Simulation summary

rutile TiO2 [P42/mnm], Cr on Ti's site, charge 0, spin 1, about C2 symmetry by hybrid DFT (HSE06) => spin population summed over all Cr atoms 2.03 electrons, spin population summed over all O atoms -0.10 electrons, spin population summed over all Ti atoms 0.07 electrons